Relaxed structures from a DFT study of these cases:
- W on Ga's site with added H near the interface of amorphous Al2O3 on amorphous InGaZnO4
- W on Ga's site near the interface of amorphous Al2O3 on amorphous InGaZnO4

They can include metastable forms and reference structures, such as a clean host or a free molecule. Learned potentials proposed many of the starting structures, and made any amorphous part.

A periodic cell (Al52Ga19In20O158WZn20, charge +3), relaxed in r2SCAN:
270
Lattice="11 0 0 0 11 0 0 0 25.6374" pbc="T T T"
O 0.355 10.09 0.138
Ga 8.449 3.643 0.157
O 7.808 9.679 0.177
In 2.694 4.019 0.524
Zn 3.723 0.355 0.657
O 5.774 7.496 0.784
Zn 7.842 0.578 0.972
Ga 5.868 5.649 0.993
O 9.257 5.035 1.113
O 1.435 7.807 1.134
In 9.547 9.069 1.067
O 5.776 2.958 1.184
In 0.103 6.092 1.18
In 3.639 7.747 1.192
O 4.042 5.379 1.44
O 9.077 2.325 1.468
Zn 0.018 2.589 1.478
O 5.966 0.305 1.782
Zn 1.438 9.856 1.805
O 3.358 9.879 1.882
O 3.532 1.978 2.095
O 1.116 4.128 2.057
O 0.799 0.944 2.344
O 9.504 7.418 2.441
O 8.918 10.585 2.524
W 5.55 1.841 2.604
O 6.491 5.627 2.797
Zn 8.484 5.648 2.82
O 4.259 7.589 3.216
Zn 4.601 4.843 3.34
Ga 10.46 0.154 3.389
Ga 2.283 1.48 3.424
O 7.255 1.687 3.446
Zn 8.893 2.674 3.423
O 0.884 6.449 3.415
O 0.297 9.461 3.422
Ga 1.242 4.646 3.888
Ga 10.588 7.72 3.885
In 4.078 9.762 3.931
O 4.803 0.745 4.053
O 5.327 3.2 4.069
O 9.333 4.375 4.107
Zn 2.698 6.975 4.203
In 6.166 7.231 4.326
O 1.635 2.862 4.434
O 6.108 9.295 4.378
In 7.55 10.754 4.378
O 3.059 5.09 4.468
O 2.393 0.118 4.645
O 9.977 1.373 4.652
O 8.082 6.819 5.101
Zn 1.197 9.598 5.238
O 2.838 8.553 5.252
Ga 5.367 1.88 5.449
Zn 0.085 2.746 5.693
O 10.795 7.962 5.668
O 8.947 10.01 5.723
O 0.695 4.832 5.803
O 6.802 0.947 6.04
In 8.749 4.941 5.993
O 5.099 6.661 6.072
In 2.691 3.936 6.276
O 3.963 2.174 6.518
In 8.791 8.153 6.747
Zn 2.584 0.735 6.813
Zn 0.421 6.46 6.829
In 9.841 0.48 6.948
O 0.811 10.594 6.881
In 3.939 8.105 6.998
O 9.632 2.668 7.078
O 1.397 2.492 7.202
O 4.239 10.232 7.232
O 7.304 4.362 7.368
Zn 5.622 5.382 7.427
O 9.523 6.194 7.504
O 1.794 7.577 7.699
In 6.402 10.738 7.743
O 3.969 4.406 7.846
O 7.029 8.697 7.803
Ga 0.852 9.177 8.076
O 8.358 0.377 8.411
Ga 4.26 2.636 8.485
In 7.92 2.568 8.458
O 10.11 8.827 8.504
O 5.948 1.86 8.579
In 0.124 3.118 8.797
O 3.255 1.062 8.951
Zn 8.276 5.519 9.014
O 4.239 8.233 9.079
Ga 3.87 10.169 9.159
O 10.837 1.052 9.262
O 6.045 5.952 9.301
O 1.986 9.702 9.444
O 9.25 3.875 9.591
Zn 2.278 7.54 9.68
In 6.326 8.122 9.71
O 5.65 10.379 9.821
Zn 1.579 0.585 9.904
O 1.578 3.952 9.995
Ga 9.946 7.899 10.135
O 8.271 7.087 10.242
O 4.43 3.384 10.311
In 9.316 0.222 10.439
Ga 4.755 5.224 10.429
O 0.475 6.962 10.443
Zn 5.951 1.32 10.521
O 7.861 1.74 10.614
O 3.251 6.339 10.786
Ga 2.781 3.05 11.165
O 9.726 9.372 11.273
O 2.073 1.42 11.543
In 1.143 5.349 11.646
In 9.064 3.042 11.702
O 3.429 9.313 11.808
Zn 7.522 6.395 12.042
Ga 4.243 7.48 12.003
O 5.936 8.438 11.973
O 5.442 5.89 12.066
O 5.153 1.218 12.238
O 10.902 3.672 12.277
O 10.053 1.02 12.37
Zn 5.006 10.315 12.38
O 8.1 4.671 12.481
O 2.773 4.211 12.56
Ga 0.841 1.254 12.877
Ga 9.814 8.984 13.088
O 8.326 7.813 13.264
Ga 2.278 9.112 13.258
O 0.537 8.289 13.399
Zn 4.305 4.86 13.473
O 3.229 7.341 13.501
Ga 5.948 2.022 13.646
O 7.816 2.213 13.696
O 0.509 5.625 13.656
Ga 6.71 8.484 13.813
O 1.497 10.773 13.771
O 5.855 3.82 14.027
Al 10.993 4 14.087
Al 7.704 4.107 14.102
O 6.265 10.238 14.055
O 0.678 2.342 14.333
O 9.525 10.057 14.547
Al 0.623 7.011 14.647
In 9.337 1.176 14.787
O 9.373 3.799 14.891
O 7.446 5.635 15.064
O 3.076 9.276 15.053
O 5.72 7.658 15.231
O 5.342 1.489 15.348
O 4.119 5.729 15.339
Al 3.619 7.551 15.309
Al 1.895 10.499 15.515
O 10.196 7.313 15.617
O 3.04 3.412 15.731
O 1.958 6.803 15.734
Al 6.209 10.983 15.666
Al 5.811 5.772 15.852
Al 1.36 2.525 16.045
O 0.657 4.264 15.987
Al 2.44 5.069 16.042
Al 9.817 9.063 16.029
Al 8.636 6.559 16.058
O 7.856 0.385 16.211
O 2.215 1.017 16.255
Al 4.604 2.828 16.332
O 8.167 8.333 16.313
O 0.464 9.742 16.324
O 10.509 1.915 16.565
Al 9.787 3.621 16.712
O 5.736 4.171 16.782
O 5.537 9.814 16.792
Al 6.513 8.286 16.934
O 8.943 5.216 17.215
O 8.067 2.89 17.283
O 3.956 7.724 17.263
O 6.667 6.46 17.385
Al 7.267 4.41 17.647
O 2.741 10.238 17.727
Al 7.925 1.22 17.77
O 4.29 1.99 17.843
O 2.515 5.242 17.813
Al 4.187 9.37 17.828
O 1.549 2.617 18.041
Al 0.997 9.648 18.026
Al 2.654 1.104 18.084
Al 2.724 6.918 18.285
O 10.351 3.576 18.531
O 1.388 8.018 18.532
O 10.202 9.156 18.527
O 6.495 0.612 18.62
Al 10.897 1.835 18.618
Al 1.185 4.344 18.654
O 6.766 8.577 18.71
O 0.859 0.243 18.845
O 9.324 0.891 18.796
O 0.163 5.8 18.94
Al 9.485 5.115 19.238
Al 7.242 6.872 19.157
O 8.981 6.908 19.349
Al 10.732 7.508 19.267
Al 5.114 1.62 19.382
O 7.484 4.843 19.36
O 4.575 9.432 19.626
Al 9.528 10.36 19.635
O 3.369 0.98 19.843
Al 6.42 10.064 19.752
O 3.468 6.819 19.9
O 1.973 4.275 20.317
O 5.921 2.961 20.364
O 5.98 6.505 20.373
O 0.532 1.933 20.526
O 8.039 10.194 20.488
Al 1.025 0.239 20.703
Al 4.841 7.851 20.716
O 5.624 0.489 20.848
Al 6.164 4.758 20.799
Al 3.822 10.593 20.884
O 9.786 4.75 20.971
Al 2.977 5.561 21.031
O 0.159 7.564 20.994
O 2.14 9.862 20.956
O 10.508 10.431 21.082
Al 1.4 3.069 21.471
O 6.17 8.895 21.471
Al 6.537 1.859 21.672
O 4.404 4.716 21.683
Al 0.075 5.843 21.807
Al 1.732 8.184 21.785
O 1.84 6.31 22.144
O 3.657 8.149 22.065
Al 7.628 9.607 22.085
O 8.211 2.384 22.156
Al 8.87 4.2 22.392
O 7.198 4.93 22.353
O 2.785 2.465 22.486
O 0.55 4.032 22.63
O 3.972 10.903 22.683
Al 10.565 10.1 22.802
O 1.021 0.454 22.881
Al 4.163 3.491 22.929
O 9.068 8.989 22.914
O 7.116 0.136 23.02
O 5.641 2.527 23.076
O 9.856 5.999 23.106
Al 2.675 0.876 23.321
O 0.8 8.825 23.282
Al 8.412 1.38 23.625
Al 4.24 7.904 23.693
Al 5.439 10.812 23.679
Al 6.658 5.799 23.809
Al 9.33 7.462 23.816
O 5.065 6.403 23.884
O 9.832 0.397 23.979
O 9.344 3.66 24.122
O 5.485 9.14 24.221
Al 0.121 3.928 24.291
O 7.648 7.204 24.351
O 4.097 3.517 24.724
Al 0.524 0.692 24.75
O 2.942 8.196 24.843
O 2.333 0.673 25.013
O 5.08 0.858 25.017
Al 5.694 2.54 24.965
Al 1.122 8.455 25.022
O 7.51 1.998 25.066
O 0.459 2.429 25.216
O 1.097 5.076 25.222
O 6.79 4.691 25.277
O 10.366 7.69 25.261
Al 6.708 8.433 25.273

A periodic cell (Al52Ga19In20O158WZn20, charge +2, net moment 1 μB), relaxed in r2SCAN:
270
Lattice="11 0 0 0 11 0 0 0 25.6374" pbc="T T T"
Ga 8.445 3.643 0.15
O 0.36 10.089 0.12
O 7.807 9.677 0.164
In 2.701 3.985 0.556
Zn 3.717 0.367 0.66
O 5.763 7.485 0.76
Zn 7.843 0.58 0.976
Ga 5.865 5.638 0.993
O 9.247 5.047 1.081
O 1.429 7.807 1.125
In 9.546 9.066 1.069
O 5.767 2.967 1.171
In 0.109 6.082 1.186
In 3.629 7.738 1.192
O 4.037 5.381 1.435
O 9.065 2.329 1.458
Zn 0.009 2.583 1.484
O 5.965 0.32 1.775
Zn 1.431 9.849 1.809
O 3.353 9.882 1.87
O 3.513 2.005 2.067
O 1.095 4.127 2.065
O 0.798 0.939 2.339
O 9.499 7.416 2.432
O 8.915 10.592 2.511
W 5.552 1.858 2.6
O 6.492 5.627 2.787
Zn 8.484 5.647 2.804
O 4.252 7.586 3.213
Ga 10.457 0.153 3.39
Ga 2.283 1.487 3.419
O 7.247 1.703 3.442
Zn 8.898 2.679 3.423
Zn 4.595 4.873 3.352
O 0.873 6.454 3.414
O 0.286 9.457 3.421
Ga 1.22 4.648 3.897
Ga 10.567 7.716 3.894
In 4.067 9.766 3.925
O 4.774 0.768 4.033
O 5.318 3.214 4.06
O 9.349 4.386 4.087
Zn 2.683 6.984 4.204
In 6.171 7.238 4.33
O 1.638 2.864 4.438
O 6.093 9.306 4.371
In 7.547 10.754 4.372
O 3.044 5.099 4.471
O 2.381 0.119 4.64
O 9.973 1.38 4.646
O 8.096 6.836 5.096
Zn 1.188 9.596 5.243
O 2.837 8.561 5.256
Ga 5.361 1.891 5.44
Zn 0.088 2.745 5.698
O 10.801 7.969 5.675
O 8.944 10.01 5.717
O 0.682 4.832 5.809
O 6.791 0.95 6.032
In 8.758 4.952 5.984
O 5.101 6.663 6.076
In 2.691 3.95 6.283
O 3.963 2.18 6.52
Zn 2.58 0.74 6.803
Zn 0.421 6.463 6.837
In 8.791 8.159 6.753
In 9.832 0.482 6.936
O 0.811 10.604 6.89
In 3.938 8.109 7.002
O 9.637 2.666 7.086
O 1.404 2.495 7.209
O 4.235 10.241 7.243
O 7.312 4.37 7.371
Zn 5.628 5.381 7.422
O 9.524 6.204 7.513
O 1.792 7.582 7.712
In 6.397 10.75 7.746
O 7.024 8.711 7.806
O 3.972 4.411 7.861
Ga 0.852 9.185 8.082
O 8.357 0.384 8.418
Ga 4.259 2.638 8.485
In 7.923 2.574 8.454
O 10.108 8.841 8.522
O 5.949 1.865 8.583
In 0.126 3.126 8.796
O 3.257 1.073 8.97
Zn 8.275 5.526 9.004
O 4.237 8.24 9.091
Ga 3.866 10.178 9.163
O 10.833 1.075 9.314
O 6.044 5.958 9.303
O 1.985 9.71 9.455
O 9.248 3.881 9.598
Zn 2.278 7.549 9.684
In 6.325 8.126 9.705
O 5.64 10.389 9.847
Zn 1.578 0.591 9.91
O 1.585 3.949 10.006
Ga 9.947 7.902 10.142
O 4.44 3.382 10.322
O 8.271 7.089 10.251
Ga 4.752 5.226 10.42
In 9.306 0.219 10.451
Zn 5.944 1.341 10.523
O 0.478 6.97 10.464
O 7.859 1.74 10.635
O 3.247 6.338 10.792
Ga 2.789 3.043 11.169
O 9.727 9.373 11.293
O 2.078 1.416 11.559
In 1.155 5.349 11.645
In 9.068 3.058 11.688
O 3.429 9.308 11.817
Zn 7.519 6.391 12.032
Ga 4.241 7.479 12.004
O 5.935 8.437 11.986
O 5.44 5.889 12.066
O 5.148 1.221 12.246
O 10.899 3.681 12.279
Zn 5.025 10.313 12.343
O 10.043 1.024 12.431
O 8.092 4.668 12.49
O 2.777 4.205 12.567
Ga 0.847 1.256 12.89
Ga 9.814 8.969 13.1
O 8.328 7.797 13.278
Ga 2.283 9.113 13.266
O 0.544 8.286 13.414
Zn 4.308 4.863 13.467
O 3.234 7.338 13.51
Ga 5.94 2.023 13.653
O 7.803 2.216 13.719
O 0.535 5.62 13.669
Ga 6.709 8.479 13.81
O 1.497 10.771 13.784
O 5.849 3.821 14.044
Al 0.001 3.999 14.084
Al 7.705 4.099 14.108
O 6.276 10.235 14.055
O 0.721 2.365 14.332
O 9.527 10.035 14.564
Al 0.635 7.008 14.657
In 9.335 1.156 14.761
O 9.384 3.805 14.889
O 7.448 5.622 15.076
O 3.081 9.273 15.064
O 5.724 7.651 15.236
O 4.119 5.726 15.346
Al 3.626 7.548 15.313
O 5.34 1.481 15.356
Al 1.899 10.496 15.522
O 10.207 7.304 15.628
O 3.044 3.41 15.743
Al 6.214 10.977 15.662
O 1.965 6.803 15.751
Al 5.812 5.761 15.855
Al 1.365 2.524 16.047
O 0.661 4.264 16.012
Al 2.445 5.066 16.048
Al 9.824 9.052 16.048
Al 8.645 6.549 16.055
O 7.86 0.378 16.208
O 2.218 1.013 16.264
Al 4.607 2.823 16.336
O 8.174 8.317 16.326
O 0.472 9.736 16.334
O 10.512 1.908 16.551
Al 9.794 3.614 16.706
O 5.735 4.164 16.791
O 5.543 9.809 16.79
Al 6.515 8.276 16.933
O 8.946 5.21 17.218
O 8.07 2.886 17.279
O 3.962 7.723 17.268
O 6.66 6.451 17.392
Al 7.271 4.406 17.647
O 2.747 10.235 17.735
Al 7.929 1.216 17.763
O 4.292 1.985 17.848
O 2.524 5.238 17.82
Al 4.193 9.368 17.827
O 1.551 2.611 18.047
Al 1.005 9.647 18.034
Al 2.656 1.101 18.091
Al 2.726 6.917 18.283
O 10.35 3.568 18.529
O 1.39 8.016 18.535
O 10.2 9.15 18.518
O 6.5 0.607 18.615
Al 10.901 1.83 18.623
Al 1.182 4.342 18.644
O 6.769 8.572 18.709
O 9.327 0.886 18.79
O 0.86 0.238 18.855
O 0.159 5.797 18.917
Al 9.485 5.11 19.233
Al 7.243 6.866 19.156
Al 10.732 7.501 19.263
Al 5.119 1.613 19.382
O 7.488 4.836 19.359
O 8.981 6.904 19.35
O 4.578 9.428 19.623
Al 9.53 10.355 19.63
O 3.373 0.978 19.846
Al 6.423 10.059 19.75
O 3.469 6.817 19.899
O 1.96 4.28 20.314
O 5.926 2.954 20.358
O 5.979 6.499 20.369
O 0.526 1.933 20.526
O 8.042 10.191 20.484
Al 1.022 0.24 20.723
Al 4.844 7.847 20.715
O 5.629 0.483 20.842
Al 6.165 4.751 20.796
O 2.139 9.856 20.946
Al 3.821 10.585 20.882
O 9.796 4.744 20.964
Al 2.976 5.558 21.027
O 0.164 7.554 20.988
O 10.506 10.42 21.078
Al 1.394 3.071 21.47
O 6.175 8.89 21.461
Al 6.54 1.854 21.671
O 4.402 4.707 21.668
Al 0.08 5.838 21.811
Al 1.734 8.183 21.781
O 8.213 2.383 22.145
O 1.845 6.31 22.144
O 3.658 8.158 22.057
Al 7.627 9.608 22.084
O 7.2 4.928 22.344
Al 8.874 4.204 22.389
O 2.784 2.468 22.474
O 0.551 4.035 22.634
O 3.975 10.905 22.675
Al 10.56 10.09 22.799
O 1.029 0.453 22.853
Al 4.161 3.494 22.927
O 9.065 8.982 22.907
O 7.116 0.14 23.011
O 5.639 2.528 23.065
O 9.844 5.995 23.093
Al 2.679 0.881 23.312
O 0.801 8.825 23.271
Al 8.42 1.39 23.621
Al 4.238 7.907 23.688
Al 5.439 10.817 23.68
Al 6.652 5.796 23.799
O 5.062 6.403 23.841
Al 9.324 7.457 23.816
O 9.837 0.395 23.958
O 9.347 3.648 24.11
O 5.488 9.142 24.209
Al 0.126 3.916 24.299
O 7.641 7.2 24.34
Al 0.525 0.684 24.747
O 4.094 3.519 24.715
O 2.939 8.193 24.832
O 2.333 0.676 24.998
O 5.073 0.865 25.01
Al 5.692 2.549 24.959
Al 1.119 8.454 25.017
O 7.506 1.998 25.053
O 0.445 2.413 25.215
O 1.105 5.055 25.23
O 10.366 7.691 25.247
O 6.778 4.684 25.258
Al 6.707 8.431 25.268

A periodic cell (Al52Ga19In20O158WZn20, charge +3), relaxed in HSE06:
270
Lattice="11 0 0 0 11 0 0 0 25.6374" pbc="T T T"
O 0.34 10.085 0.122
Ga 8.447 3.647 0.162
O 7.811 9.674 0.162
In 2.693 4.142 0.44
Zn 3.701 0.351 0.64
O 5.767 7.529 0.766
Zn 7.854 0.58 0.982
Ga 5.874 5.694 0.983
In 9.535 9.058 1.046
O 9.267 5.037 1.118
O 1.429 7.797 1.107
O 5.758 2.922 1.185
In 0.088 6.104 1.158
In 3.639 7.78 1.181
O 4.055 5.399 1.415
O 9.092 2.346 1.472
Zn 0.044 2.596 1.452
O 5.959 0.281 1.759
Zn 1.422 9.858 1.788
O 3.34 9.872 1.877
O 1.173 4.137 2.012
O 3.56 1.889 2.142
O 0.794 0.946 2.342
O 9.536 7.42 2.431
O 8.934 10.564 2.501
W 5.531 1.793 2.587
O 6.487 5.654 2.786
Zn 8.488 5.652 2.821
O 4.258 7.601 3.193
Zn 4.641 4.795 3.305
Ga 10.45 0.153 3.374
Ga 2.264 1.462 3.433
O 7.256 1.623 3.416
Zn 8.864 2.657 3.438
O 0.914 6.441 3.394
O 0.316 9.476 3.425
Ga 1.313 4.646 3.85
Ga 10.637 7.728 3.858
In 4.071 9.754 3.922
O 5.364 3.153 4.044
O 4.853 0.696 4.066
O 9.263 4.366 4.136
Zn 2.732 6.958 4.198
In 6.141 7.231 4.331
O 6.096 9.275 4.347
O 1.63 2.867 4.41
O 3.112 5.069 4.442
In 7.518 10.729 4.366
O 9.997 1.369 4.649
O 2.412 0.12 4.658
O 8.041 6.84 5.113
O 2.846 8.547 5.242
Zn 1.21 9.603 5.248
Ga 5.381 1.848 5.443
O 10.787 7.961 5.643
Zn 0.084 2.808 5.692
O 8.927 9.998 5.692
O 0.763 4.854 5.772
O 6.82 0.932 6.047
In 8.679 4.987 5.983
O 5.095 6.68 6.085
In 2.713 3.934 6.264
O 3.986 2.18 6.506
In 8.802 8.16 6.741
Zn 2.57 0.773 6.819
Zn 0.426 6.469 6.805
In 9.81 0.488 6.869
O 0.781 10.605 6.88
In 3.932 8.122 6.994
O 9.658 2.637 7.092
O 1.408 2.517 7.192
O 4.281 10.231 7.213
O 7.315 4.372 7.394
Zn 5.619 5.399 7.454
O 9.526 6.198 7.471
O 1.789 7.604 7.694
O 3.98 4.394 7.825
O 7.073 8.712 7.827
In 6.447 10.74 7.755
Ga 0.85 9.203 8.085
O 8.407 0.393 8.406
Ga 4.29 2.641 8.486
In 7.952 2.565 8.462
O 10.122 8.809 8.51
O 5.982 1.876 8.595
In 0.143 3.082 8.809
O 3.276 1.068 8.934
Zn 8.324 5.518 9.011
O 4.255 8.25 9.058
Ga 3.899 10.181 9.111
O 6.03 5.973 9.32
O 10.895 1.061 9.353
O 2.017 9.712 9.427
O 9.267 3.858 9.586
Zn 2.278 7.555 9.676
In 6.324 8.119 9.703
O 5.667 10.381 9.798
Zn 1.639 0.572 9.961
O 1.557 3.958 10.009
Ga 9.948 7.907 10.145
O 8.282 7.08 10.242
O 4.415 3.409 10.301
In 9.364 0.235 10.465
Zn 5.998 1.294 10.528
Ga 4.75 5.242 10.451
O 0.476 6.973 10.467
O 7.907 1.724 10.629
O 3.266 6.377 10.787
Ga 2.776 3.077 11.165
O 9.725 9.378 11.288
O 2.098 1.446 11.586
In 9.07 3.05 11.714
In 1.13 5.357 11.656
O 3.414 9.321 11.857
Zn 7.52 6.386 12.043
Ga 4.236 7.496 12.021
O 5.923 8.446 11.972
O 5.438 5.902 12.082
O 5.197 1.221 12.245
O 10.88 3.711 12.287
O 10.071 1.035 12.428
Zn 4.981 10.329 12.417
O 2.782 4.255 12.537
O 8.078 4.653 12.485
Ga 0.866 1.257 12.919
Ga 9.805 8.972 13.102
O 8.309 7.819 13.261
Ga 2.27 9.105 13.3
O 0.528 8.288 13.43
Zn 4.306 4.873 13.485
O 3.235 7.344 13.527
Ga 5.951 2.03 13.667
O 7.816 2.216 13.727
O 0.536 5.627 13.676
Ga 6.694 8.482 13.813
O 1.497 10.77 13.811
O 5.854 3.823 14.048
Al 10.997 4.01 14.094
Al 7.707 4.105 14.115
O 6.247 10.229 14.076
O 0.746 2.395 14.328
O 9.514 10.046 14.558
Al 0.621 7.006 14.672
In 9.314 1.156 14.792
O 9.382 3.818 14.893
O 7.446 5.627 15.082
O 3.065 9.265 15.084
O 5.724 7.651 15.241
Al 3.614 7.542 15.329
O 5.334 1.488 15.359
O 4.116 5.728 15.36
O 10.182 7.302 15.625
Al 1.891 10.491 15.555
Al 6.196 10.98 15.68
O 3.041 3.416 15.755
O 1.955 6.798 15.76
Al 5.811 5.762 15.861
O 0.655 4.268 16.023
Al 9.811 9.049 16.029
Al 1.361 2.532 16.05
Al 2.436 5.066 16.063
Al 8.623 6.553 16.083
O 7.84 0.385 16.216
O 2.207 1.019 16.27
Al 4.601 2.827 16.348
O 8.167 8.328 16.336
O 0.449 9.731 16.342
O 10.498 1.91 16.53
Al 9.793 3.617 16.707
O 5.735 4.166 16.796
O 5.531 9.808 16.802
Al 6.505 8.278 16.938
O 8.943 5.207 17.229
O 8.069 2.887 17.286
O 3.953 7.719 17.274
O 6.673 6.453 17.386
Al 7.27 4.404 17.649
O 2.726 10.23 17.721
Al 7.922 1.22 17.771
O 2.508 5.239 17.83
Al 4.175 9.365 17.827
O 4.284 1.983 17.854
O 1.538 2.608 18.049
Al 0.983 9.638 18.041
Al 2.646 1.1 18.09
Al 2.714 6.915 18.288
O 10.348 3.567 18.53
O 1.379 8.01 18.544
O 10.2 9.146 18.545
O 6.494 0.612 18.625
Al 10.898 1.831 18.63
Al 1.172 4.339 18.651
O 6.745 8.562 18.716
O 9.326 0.886 18.785
O 0.852 0.234 18.854
O 0.154 5.791 18.954
Al 9.476 5.11 19.233
Al 7.234 6.86 19.158
O 8.972 6.899 19.345
Al 10.721 7.5 19.275
Al 5.109 1.61 19.387
O 7.469 4.838 19.361
O 4.562 9.43 19.622
Al 9.526 10.36 19.633
Al 6.41 10.056 19.75
O 3.363 0.969 19.841
O 3.467 6.814 19.898
O 1.966 4.27 20.314
O 5.91 2.955 20.371
O 5.976 6.5 20.379
O 0.53 1.927 20.525
O 8.033 10.192 20.475
Al 1.016 0.233 20.711
Al 4.837 7.849 20.706
O 5.618 0.485 20.848
Al 6.155 4.753 20.799
Al 3.81 10.582 20.878
O 9.767 4.745 20.966
Al 2.969 5.557 21.023
O 0.146 7.559 20.999
O 2.13 9.854 20.957
O 10.496 10.432 21.082
Al 1.394 3.067 21.465
O 6.162 8.903 21.454
Al 6.533 1.854 21.67
O 4.394 4.711 21.682
Al 0.063 5.836 21.792
Al 1.721 8.175 21.778
O 1.829 6.306 22.13
O 3.653 8.142 22.058
Al 7.62 9.614 22.072
O 8.199 2.388 22.157
Al 8.854 4.208 22.39
O 7.181 4.927 22.359
O 2.773 2.465 22.485
O 0.534 4.03 22.614
O 3.958 10.904 22.671
Al 10.552 10.092 22.795
O 1.012 0.45 22.866
Al 4.163 3.476 22.914
O 9.054 8.988 22.902
O 7.11 0.141 23.006
O 5.633 2.512 23.076
O 9.841 5.994 23.09
Al 2.663 0.873 23.31
O 0.788 8.821 23.274
Al 8.402 1.385 23.62
Al 4.237 7.911 23.684
Al 5.43 10.821 23.654
Al 6.649 5.798 23.812
Al 9.323 7.461 23.798
O 5.061 6.412 23.895
O 9.822 0.397 23.96
O 9.324 3.667 24.118
O 5.485 9.149 24.193
Al 0.096 3.921 24.268
O 7.641 7.206 24.337
Al 0.51 0.69 24.726
O 4.093 3.519 24.709
O 2.941 8.202 24.836
O 2.313 0.666 24.996
O 5.061 0.85 25
Al 5.684 2.522 24.965
Al 1.114 8.458 25.01
O 7.505 1.998 25.067
O 0.438 2.425 25.183
O 1.056 5.092 25.186
O 10.354 7.691 25.244
Al 6.706 8.445 25.245
O 6.793 4.71 25.295
